DFT results

Calculations on As$_{6}$BaPt$_{4}$ [C2/c, no. 15] with r2SCAN + SOC (remark: The undoped crystal's own electrons and holes change the coefficient by 10 μV/K or more up to 10¹⁸ per cm³ at 600 K and up to 10¹⁹ at 900 K, and the second set's often at heavier doping and lower temperature too. Those values, of which some even have their sign reversed, hang on the gap, and on giving electrons and holes the same relaxation time. r2SCAN usually makes a gap too narrow. HSE06 gives these bands a gap of 0.64 eV) yield a undoped Seebeck coefficient (third, 300 K) of 278 μV/K, a undoped Seebeck coefficient (third, 600 K) of 142 μV/K and a undoped Seebeck coefficient (third, 900 K) of 65 μV/K.
Calculations on CaRhIn4 [Pmma] with r2SCAN + SOC (remark: The undoped crystal's own electrons and holes change the coefficient by 10 μV/K or more up to 10²¹ per cm³ at 300 K, up to 10²¹ at 600 K and up to 10²¹ at 900 K, and the second set's often at heavier doping and lower temperature too. Those values, of which some even have their sign reversed, hang on the overlap, and on giving electrons and holes the same relaxation time. HSE06 gives these bands no gap) yield a undoped Seebeck coefficient (c, 300 K) of 0 μV/K, a undoped Seebeck coefficient (c, 600 K) of 0 μV/K and a undoped Seebeck coefficient (c, 900 K) of 0 μV/K.
With HSE06 + SOC, we obtain for ZnIn2SnAs4 [I-42m] a undoped Seebeck coefficient (a, 300 K) of -678 μV/K, a undoped Seebeck coefficient (a, 600 K) of -331 μV/K, a undoped Seebeck coefficient (a, 900 K) of -212 μV/K, a undoped Seebeck coefficient (c, 300 K) of -671 μV/K, a undoped Seebeck coefficient (c, 600 K) of -324 μV/K and a undoped Seebeck coefficient (c, 900 K) of -206 μV/K.
Calculations on ZnO [P63mc] with r2SCAN + SOC (remark: The undoped crystal's own electrons and holes change the coefficient by 10 μV/K or more up to 10¹⁸ per cm³ at 900 K, and the second set's often at heavier doping and lower temperature too. Those values hang on the gap, and on giving electrons and holes the same relaxation time. r2SCAN usually makes a gap too narrow. HSE06 gives these bands a gap of 2.43 eV) yield a undoped Seebeck coefficient (a, 600 K) of -790 μV/K, a undoped Seebeck coefficient (a, 900 K) of -509 μV/K, a undoped Seebeck coefficient (c, 600 K) of -865 μV/K and a undoped Seebeck coefficient (c, 900 K) of -589 μV/K.
With HSE06 + SOC, we obtain for N$_{4}$Ti$_{2}$Zr [Cmcm, no. 63] a undoped Seebeck coefficient (300 K) of -3 μV/K, a undoped Seebeck coefficient (600 K) of -6 μV/K and a undoped Seebeck coefficient (900 K) of -7 μV/K.
With r2SCAN + SOC, we obtain for Ru2SeS3 [P21] (remark: The undoped crystal's own electrons and holes change the coefficient by 10 μV/K or more up to 10¹⁸ per cm³ at 600 K and up to 10²⁰ at 900 K, and the second set's often at heavier doping and lower temperature too. Those values, of which some even have their sign reversed, hang on the gap, and on giving electrons and holes the same relaxation time. r2SCAN usually makes a gap too narrow. HSE06 gives these bands a gap of 1.45 eV) a undoped Seebeck coefficient (600 K) of -436 μV/K and a undoped Seebeck coefficient (900 K) of -296 μV/K.
Calculations on Bi$_{2}$O$_{2}$S [P$\bar{3}$m1, no. 164] with r2SCAN + SOC yield a undoped Seebeck coefficient (a, 900 K) of -354 μV/K and a undoped Seebeck coefficient (c, 900 K) of -324 μV/K.
With HSE06 + SOC, we obtain for C$_{2}$NiSr [Amm2, no. 38] a undoped Seebeck coefficient (c, 300 K) of 528 μV/K, a undoped Seebeck coefficient (c, 600 K) of 348 μV/K and a undoped Seebeck coefficient (c, 900 K) of 303 μV/K.
Calculations on BaHgSn [P6$_{3}$/mmc, no. 194] with r2SCAN + SOC (remark: The undoped crystal's own electrons and holes change the coefficient by 10 μV/K or more up to 10²⁰ per cm³ at 300 K, up to 10²⁰ at 600 K and up to 10²⁰ at 900 K, and the second set's often at heavier doping and lower temperature too. Those values, of which some even have their sign reversed, hang on the overlap, and on giving electrons and holes the same relaxation time. r2SCAN can close a real gap. HSE06 gives these bands no gap) yield a undoped Seebeck coefficient (300 K) of 0 μV/K, a undoped Seebeck coefficient (600 K) of -19 μV/K and a undoped Seebeck coefficient (900 K) of -36 μV/K.
Calculations on Ga$_{2}$P$_{4}$Sr$_{3}$ [C2/c, no. 15] with HSE06 + SOC yield a undoped Seebeck coefficient (best conducting, 900 K) of 618 μV/K, a undoped Seebeck coefficient (second, 900 K) of -136 μV/K and a undoped Seebeck coefficient (third, 900 K) of 43 μV/K.
Calculations on C$_{16}$H$_{8}$Cl$_{2}$Cu$_{2}$N$_{4}$O$_{2}$ [P$\bar{1}$, no. 2] with r2SCAN + SOC (remark: The undoped crystal's own electrons and holes change the coefficient by 10 μV/K or more up to 10¹⁹ per cm³ at 300 K, up to 10²⁰ at 600 K and up to 10²¹ at 900 K, and the second set's often at heavier doping and lower temperature too. Those values hang on the gap, and on giving electrons and holes the same relaxation time. r2SCAN usually makes a gap too narrow. HSE06 gives these bands a gap of 0.80 eV; The holes are so heavy that they may hop rather than move in bands, which the calculation assumes) yield a undoped Seebeck coefficient (best conducting, 300 K) of 146 μV/K, a undoped Seebeck coefficient (best conducting, 600 K) of 186 μV/K, a undoped Seebeck coefficient (best conducting, 900 K) of 195 μV/K, a undoped Seebeck coefficient (second, 300 K) of -435 μV/K, a undoped Seebeck coefficient (second, 600 K) of -252 μV/K and a undoped Seebeck coefficient (second, 900 K) of -175 μV/K.
Calculations on InS$_{2}$Y [R3m, no. 160] with HSE06 + SOC yield a undoped Seebeck coefficient (900 K) of 383 μV/K.